Simulation summary

According to DFT (r2SCAN), a P–H defect pair (P_Si–Hᵢ) in beta-Si₃N₄ (remark: some electrons of P_Si–H_i(-4) may be the host's own; P_Si–H_i(-4) may not be converged) has a metastable (3-/4-) charge transition level above the VBM of 4.27 eV. According to DFT (r2SCAN), O on C's site next to interstitial O in 4H-SiC (P63mc) has a metastable (2+/+) charge transition level above the VBM of 1.50 eV. According to DFT (r2SCAN), a Ge–H defect pair (Ge_Ga–Hᵢ) in beta-Ga₂O₃ has a metastable (+/0) charge transition level above the VBM of 2.10 eV. According to hybrid DFT (HSE06), F on O's site next to P on Si's site in Si2N2O (Cmc21) has a metastable (0/-) charge transition level above the VBM of 5.63 eV, a metastable (0/-) charge transition level below the CBM of 0.98 eV, a metastable (-/2-) charge transition level above the VBM of 4.91 eV, a metastable (-/2-) charge transition level below the CBM of 1.70 eV, a metastable (2-/3-) charge transition level above the VBM of 6.46 eV and a metastable (2-/3-) charge transition level below the CBM of 0.15 eV. At the DFT (r2SCAN) level, an Al–Ga defect pair (Al_Hf–Ga_Hf) in HfZrO₄ (Pc, monoclinic) (ordered alloy structure) (remark: some electrons of Al_Hf–Ga_Hf(-4) may be the host's own; Al_Hf–Ga_Hf(-4) may not be converged) shows a metastable (3-/4-) charge transition level above the VBM of 4.12 eV. At the hybrid DFT (HSE06) level, a C–Ge defect pair (C_O–Ge_Zr) in monoclinic ZrO₂ shows a metastable (-/2-) charge transition level above the VBM of 3.02 eV, a metastable (-/2-) charge transition level below the CBM of 2.19 eV, a metastable (2-/3-) charge transition level above the VBM of 5.04 eV and a metastable (2-/3-) charge transition level below the CBM of 0.17 eV. According to hybrid DFT (HSE06), Hf on In's site next to a vacancy of In in InGaZnO4 (P2/m) (an ordered alloy) (remark: the host may rearrange around Hf_In–v_In(+1); Hf_In–v_In can rearrange into a lower defect) has a metastable (+/0) charge transition level above the VBM of 1.48 eV and a metastable (+/0) charge transition level below the CBM of 1.50 eV. According to hybrid DFT (HSE06), a F–Mg defect pair (F_O–Mg_Ti) in anatase TiO₂ (I4₁/amd, tetragonal) has a metastable (0/-) charge transition level above the VBM of 0.87 eV and a metastable (0/-) charge transition level below the CBM of 2.78 eV.